| Formula | Symmetry | Case | Functional | Remark | Result |
|---|---|---|---|---|---|
| CoPd2 | Immm | - | PET-OMat-S (machine-learned potential) | - | V/N 14.0 Å³/atom |
| NbRu2Fe | P4/mmm | (110) surface, 8.8 Å film | PBEsol | - | avg. NN distance r_NN 2.554 Å; slab thickness d between the centres of the outermost atoms 6.694 Å; closest atom–atom distance 2.490 Å |
| CuO (cupric oxide) | P4_2/mmc | bromine-on-oxygen substitution (Br_O), 1 in 16 | r²SCAN+rVV10 | - | substitution energy E_sub 2.73 eV |
| La2O6RuSr | R-3 | nitrogen-on-oxygen substitution (N_O), 1 in 24 | HSE06 | - | calculated largest energy gap near the Fermi level 1.804 eV; calculated E_LUMO − E_HOMO 1.804 eV; total spin magnetic moment of the cell 9 μ_B; maximum local spin moment 1.520 μ_B |
| CoCuNi4 | P4/mmm | (101) surface, 7.2 Å film | HSE06 | doubtful: the cells may be in different spin or electronic states, so their differences needn't come from the stated change | magnetic moment 0.90 μB/atom |
| IrLaZn | P31m | gallium-on-zinc substitution (Ga_Zn), 1 in 9 | PBEsol | - | substitution energy E_sub -0.59 eV |
| B2 RuAl | Pm-3m | In substituting for Ru, 1 in 16 | PBEsol+DMFT | - | long-time d-shell moment in the paramagnet (maximum over sites) 0.111 μ_B; highest instantaneous on-site magnetic moment of the d electrons 1.396 μ_B |
| La6Ge2Te3S | P-1 | neutral La vacancy (next to 1 Ge, 2 S and 3 Te), 36-atom cell | HSE06 | - | density of states within about 0.4 eV of the Fermi energy 0.238 states/eV per atom |
| AgCaGa4 | C2/m | (110) surface, 5.1 Å film | LDA | doubtful | density of states within about 0.2 eV of the Fermi energy 0.423 states/eV per atom |
| Ca4N4Ti | P-1 | scandium-on-titanium substitution (Sc_Ti), 1 in 4 | optB88-vdW | doubtful: the moment doesn't fit the electron count, so bands are partly filled on this k-mesh | total spin magnetic moment of the cell 0.768 μ_B; maximum local spin moment 0.151 μ_B |
| Fe4NiPt4 | I4/mmm | (100) surface, 16.1 Å film | r2SCAN | - | electron work function 4.67 eV |
| Sc6In2O | Fm-3m | (111) surface, 20.5 Å film | r²SCAN+D3(BJ) | - | surface energy per unit area 1.54 J/m^2 |
| AtCa2Sb | R-3m | neutral interstitial helium atom (He_i), 28-atom cell, from the pure elements | PBEsol | - | formation energy E_f 0.60 eV |
| Al4CaMg8 | C2/m | neutral aluminum antisite on the magnesium site (Al_Mg) (14-fold site), 26-atom cell, from the pure elements | HSE06 | doubtful: it includes the strain energy of another functional's geometry | formation energy E_f 0.15 eV |
| Sc3SiSnZn4 | P-6 | - | PBEsol | - | density of states within about 0.4 eV of the Fermi energy 0.397 states/eV per atom; shear modulus (VRH average) 63.82 GPa; E_Hill 156.4 GPa; frequency of the highest optical mode at Γ in the computed cell 329.8 cm^-1; enthalpy of mixing ΔH_mix from the P-62m end members Sc3Zn4Si2 and Sc3Zn4Sn2 4.400 meV atom⁻¹; Poisson's ratio (Hill) 0.225 |
| Sn2S3Te | - | neutral Sn vacancy (next to 5 S and 1 Te) in a sheet, 36-atom cell | r2SCAN | - | calculated largest energy gap near the Fermi level 0.603 eV; calculated E_LUMO − E_HOMO 0.452 eV |
| Ba2GaPd4Sb3 | P-4m2 | neutral vacancy on the antimony sublattice (V_Sb) (4-fold site), 30-atom cell, from the pure elements | PBEsol | - | formation energy E_f 2.48 eV |
| 4Hb-tantalum diselenide | P6_3/mmc | bromine-on-selenium substitution (Br_Se) (site 2 of 2), 1 in 32 | HSE06+D3(BJ) | doubtful: the cells may differ in a second way, such as a distortion that only some of them made, so their differences needn't come from the stated change | density of states within about 0.4 eV of the Fermi energy 0.368 states/eV per atom |
| CGa2Ti6 | P-62m | neutral interstitial hydrogen atom (H_i), 27-atom cell | HSE06 | - | density of states within about 0.4 eV of the Fermi energy 0.436 states/eV per atom |
| MnS3Zr | P2_1/m | (100) surface, 13.9 Å film | PBEsol+DMFT | - | long-time d-shell moment in the paramagnet (maximum over sites) 4.456 μ_B; highest instantaneous on-site magnetic moment of the d electrons 4.506 μ_B |
| Al4Ir5Mo | P4/mmm | neutral vacancy on the iridium sublattice (V_Ir) (site 3 of 3), 40-atom cell, from the pure elements | r²SCAN+SOC | doubtful: it includes the strain energy of another functional's geometry | formation energy E_f 1.56 eV |
| FeV2W | Fm-3m | (110) surface, 8.3 Å film | PBEsol | - | electron work function 4.81 eV |
| AgC2Nb4Sn | P-6m2 | (11-20) surface, 7.9 Å film | HISS | - | density of states within about 0.2 eV of the Fermi energy 0.372 states/eV per atom |
| Cu2HgSiSSe3 | Cm | (010) surface, 4.0 Å film | LDA | - | surface energy per unit area 0.61 J/m^2 |